First-principles data

OH-terminated α-cristobalite SiO2(101) with 4.9 OH nm⁻² as single silanols, reaction O-SiHCl2* + H2O2 → O-SiHCl(OOH)* + HCl (co-reactant's ligand exchange; following O-H* + SiHCl3 → O-SiHCl2* + HCl; the grafted Si is bonded to one O of the surface), 1.63 nm² surface cell by r²SCAN+rVV10 (remark: so low a frequency is only rough) -> lower limit for the imaginary reaction-coordinate frequency of the activated complex 70 cm^-1